Computed values

According to the learned potential PET-MAD, at its own relaxed structure and not DFT's, CuAlF5 (P2/m) has a ΔE_MLIP vs. competing phases (all phases MLIP-relaxed) of 30 meV atom⁻¹.